DFT results

a single S adatom on Cu(111); DFT (PBEsol) (remark: not checked against measurements); energy of adsorption from the free atom (negative for stable adsorption): -4.782 eV